crystal; space group; theory; result
P1 Ta1 V1; #62; r²SCAN; "average Bader volume of Ta 14.4 Å3; average Bader volume of V 10.1 Å3; average Bader volume of P 16.9 Å3"
Ba1 Ga4 Ni1; #51; r²SCAN; "average Bader volume of Ba 27.6 Å3; average Bader volume of Ni 15.1 Å3; average Bader volume of Ga 19.9 Å3"
FeNi6Cu; P-6m2; r²SCAN; "average Bader volume of Fe 10.2 Å3; average Bader volume of Ni 11.0 Å3; average Bader volume of Cu 10.5 Å3"
Hf3 P1; #86; r²SCAN; "average Bader volume of Hf 17.9 Å3; average Bader volume of P 21.7 Å3"
Mn3 Na1 O12 V4; #12; r²SCAN+U; "average Bader volume of Na 7.8 Å3; average Bader volume of Mn 8.8 Å3; average Bader volume of V 7.0 Å3; average Bader volume of O 11.4 Å3"
K3 Po2 Se2 Ta1; #42; r²SCAN+rVV10; "average Bader volume of K 23.4 Å3; average Bader volume of Ta 18.2 Å3; average Bader volume of Po 57.1 Å3; average Bader volume of Se 44.5 Å3"
MgV2I6; C2/m; r²SCAN+U+rVV10; "average Bader volume of Mg 6.4 Å3; average Bader volume of V 13.4 Å3; average Bader volume of I 44.3 Å3"
Ag2 Ca3 La1; #26; r²SCAN; "average Bader volume of Ca 17.9 Å3; average Bader volume of La 31.9 Å3; average Bader volume of Ag 49.3 Å3"
matlockite-type BaBrF; P4/nmm; r²SCAN+rVV10; "average Bader volume of Ba 24.4 Å3; average Bader volume of Br 36.1 Å3; average Bader volume of F 14.2 Å3"
C8H16N2O12Se2V2; #2; r²SCAN+rVV10; "average Bader volume of N 8.5 Å3; average Bader volume of H 5.3 Å3; average Bader volume of V 7.3 Å3; average Bader volume of C 7.6 Å3; average Bader volume of O 15.4 Å3; average Bader volume of Se 16.5 Å3"
Al1 Cr4 Cu1 S8; #216; r²SCAN; "average Bader volume of Cu 14.0 Å3; average Bader volume of Al 5.5 Å3; average Bader volume of Cr 9.6 Å3; average Bader volume of S 23.4 Å3"
Er1 Na3 O8 V2; #14; r²SCAN; "average Bader volume of Na 8.7 Å3; average Bader volume of Er 12.8 Å3; average Bader volume of V 7.5 Å3; average Bader volume of O 16.9 Å3"
Zr2Fe2Co15; R-3m; r²SCAN; "average Bader volume of Zr 13.8 Å3; average Bader volume of Fe 11.3 Å3; average Bader volume of Co 12.0 Å3"
F6 Pd1 Pt1; #14; r²SCAN; "average Bader volume of Pd 14.7 Å3; average Bader volume of Pt 12.3 Å3; average Bader volume of F 13.4 Å3"
Mo3 Ti2 V2; #166; r²SCAN; "average Bader volume of Ti 10.8 Å3; average Bader volume of V 12.8 Å3; average Bader volume of Mo 20.0 Å3"
Au3 In8 Sr3; #71; r²SCAN; "average Bader volume of Sr 20.5 Å3; average Bader volume of Au 28.6 Å3; average Bader volume of In 27.4 Å3"